First-principles data

compound  theory  remark  Rh-C distance in the transition state (breaking bond) [Å]  net Bader charge on the adsorbate in the transition state [e]  zero-point correction to the forward barrier [eV]
Rh(CH2CHCH2)(CH2CHCH)* → Rh(CH2CHCH2)* + CH2CHCH* on Rh(111)  rev-vdW-DF2  the saddle has no imaginary mode on a rigid slab  3.12  -0.15  -0.03